Computed values

Crystal; System; Functional; Remark; Equilibrium trap charge state with E_F at E_v of a-InGa₃Zn₂O₈ [e]; Charge state of lowest formation energy at the conduction band minimum of amorphous InGa₃Zn₂O₈ [e]
interstitial In near the interface of amorphous Al2O3 on amorphous InGa3Zn2O8; 2.8 Å into the amorphous InGa3Zn2O8 from interface 1, bonded to 6 O at charge +3, bonded to 1 Ga + 3 O at charge +1; TASK; "one site in one model; shallow levels aren't counted; includes a wider rearrangement of the stack"; 3; 1
Ga-on-Hf substitutional defect near the amorphous HfO₂/amorphous InGa₃Zn₂O₈ heterointerface; 6-coordinated site (all O) in amorphous HfO₂, 0.5 Å away from interface 1; HSE06 hybrid DFT; "one site in one model; shallow levels aren't counted"; 0.00; -1